First-principles data

formula  case  method  remark  result
a free-standing (011) film of 6 cation layers cut from polar orthorhombic (Pca21) HfO2  polar axis c, with 3 H2O taken up on each face and 1 × (H⁺ taken off on the positive face and H⁺ added on the negative face) per 37 Å² cell  r2SCAN+rVV10  not checked against measurements; the bare film is only metastable; some molecules are loosely bound and turn easily; sensitive to the arrangement of H  Δ(E_vac − E_VBM) relative to the bare film (bulk VBM, mean of the two faces) -0.08 eV
cassiterite (tin(IV) oxide)  manganese at the tin position, charge -1, spin 2, about C2h symmetry, nucleus: Mn with 6 O at 1.95 to 2.12 Å, part of the defect and with the most spin  DD-PBE0 on HSE06 geometries  -  atomic spin population (Voronoi partitioning) 3.807 electrons
Ru(0001) with no preadsorbed species  band of the rock of CH3 bonded to Ru and Si (mixed with the rock of CH3 bonded to Si; the 3rd highest in wavenumber of 3 such; 3 modes per cell) at the reacting site after the step SiHMe3 → SiMe3* + H*, 1.0 nm² cell  r2SCAN+rVV10  such values missed their lab check in r2SCAN+rVV10; the product may have lower forms  lowest harmonic normal-mode frequency within the band 673 1/cm; position of the band's highest-lying mode in the harmonic approximation 712 1/cm
germanium (Ge)  hydrogen-silicon pair (H_i–Si_Ge), at the measured lattice, charge 0, spin 1/2, about C3v symmetry, nucleus: Ge with 4 Ge at 2.44 to 2.45 Å, 5.91 Å from the atom with the most spin, mean of 3 alike  DFT-HSE06  this charge is never the stable one; probably depends on the cell's size; the isotropic part lacks core polarization  ⁷³Ge isotropic HF parameter a -20.6 MHz; ⁷³Ge anisotropic hf coupling A_aniso (A∥ = A_iso + 2A_aniso) -0.61 MHz
gallium monophosphide (GaP)  niobium at the gallium position, net spin 2 μB at charge 0 and 1 μB at charge -1  DD-r2SCAN  the spin is unsure; from an extrapolated curve; such barriers missed their lab check, and real ones can be far lower  classical electron trapping barrier from configuration-coordinate potential energy curves, defect charge 0 before capture 0.01 eV
a-Si:H with 10 at.% H (H12Si108 model)  one Kr atom, at one cell's bottleneck, in a ring of 8 Si atoms, centred 2.17 Å from the nearest atom of the undisturbed glass, closest contact Kr to Si 2.82 Å  transition-state theory on r2SCAN+rVV10  not checked against measurements; a learned potential made the glass; bonds of the glass change; a lower path may be missing; uncertain by an order of magnitude or more; a real film may be far more permeable  log_10 of the 25 °C dilute-gas permeability through that cell, expressed in mol s⁻¹ m⁻¹ Pa⁻¹ -107.9; log_10 of the 200 °C dilute-gas permeability through that cell, expressed in mol s⁻¹ m⁻¹ Pa⁻¹ -73.4; log_10 of the 400 °C dilute-gas permeability through that cell, expressed in mol s⁻¹ m⁻¹ Pa⁻¹ -55.9
NH2 on Si-terminated NbSi2(10-12) with 5.9 N atoms per nm² preadsorbed  1.53 nm² cell  r2SCAN+rVV10//rev-vdW-DF2  the same calculation in rev-vdW-DF2 missed its lab check on clean surfaces; the surface itself rearranges; the layer has a lower arrangement that the search missed  formation energy relative to NH3(g) and H2(g) -1.33 eV; change in adsorbate binding energy from the clean surface (positive = weakened, negative = strengthened) 0.06 eV
amorphous In-Zn-O with In:Zn = 5:1  In atom (bonded to 5 O; 3.22 Å from the defect) at an O vacancy holding one H (charge +1; as H on metal; the missing O was bonded to 2 In and 1 Zn; nearest metals Zn at 1.9 Å, In at 2.2 Å, In at 2.5 Å, Zn at 3.2 Å and In at 3.2 Å)  LAK on r2SCAN geometries  such values missed their lab check, which had only other elements; a learned potential made the glass  ¹¹⁵In quadrupolar coupling constant C_Q 288 MHz